DFT results

r²SCAN run on PTaZr (Pnma, orthorhombic) finished: V/N = 17.0 Å³ per atom
HSE06 run on Li₂MoO₈P₂ (Cc, monoclinic) finished: largest sphere-integrated Mo moment magnitude = 1.08 μB
r²SCAN run on Ca₂CuGaNi (Imm2, orthorhombic) finished: number of electrons in occupied 4p states per Ga atom = 3.2, centre of gravity of the occupied Ga 4p states with respect to the Fermi energy = -2.30 eV
r²SCAN run on Ba₂Ca (Pnma, orthorhombic) finished: formation energy per atom = 0.03 eV per atom
r²SCAN run on AcPd4Al (Cmmm) finished: volume-normalised absorption cross-section of a small spherical particle in water over 400–700 nm = 19 μm²/μm³, volume-normalised absorption cross-section of a small spherical particle in water over 700–1350 nm = 5.0 μm²/μm³
r²SCAN run on BaRhAl (Pnma) finished: average net Bader charge per Ba atom = 1.13 e, average net Bader charge per Rh atom = -2.41 e, average net Bader charge per Al atom = 1.29 e
r2SCAN+rVV10 run on O₃SnTi (P2₁/m, monoclinic) finished: elastic tensor component C11 = 80.5 GPa, elastic tensor component C12 = 44.0 GPa, elastic tensor component C13 = 9.3 GPa, elastic tensor component C22 = 148 GPa, elastic tensor component C23 = 26.0 GPa, elastic tensor component C33 = 99.0 GPa
r2SCAN+rVV10 shifted to the HSE06 gap run on TlOsOCl4 (C2/m) finished: n (λ = 589 nm, E at 3° to b) = 6.03, index of refraction at 589 nm for light polarized 11° from the c-axis = 2.50, n (λ = 589 nm, E at 30° to a) = 2.37
r²SCAN run on Ge₂SiTi₃Zr₃ (P6̄2m, hexagonal) finished: reflectivity at 450 nm = 40 %, reflectivity at 550 nm = 50 %, reflectivity at 633 nm = 57 %, reflectivity at 650 nm = 58 %
r2SCAN+rVV10 run on Br₂ITl₃ (P3̄m1, trigonal) finished: mean Bader atomic volume of thallium = 33.1 Å3, mean Bader atomic volume of iodine = 49.6 Å3, mean Bader atomic volume of bromine = 39.0 Å3
r²SCAN run on Ga₄InMg (Immm, orthorhombic) finished: reflectivity at 450 nm = 82 %, reflectivity at 550 nm = 77 %, reflectivity at 633 nm = 73 %, reflectivity at 650 nm = 72 %
r²SCAN run on Hf₂RuZn (P4/mmm, tetragonal) finished: total DOS at the Fermi energy calculated with SOC = 0.27 per eV per atom, cohesive energy E_c including the spin-orbit interaction = 5.43 eV per atom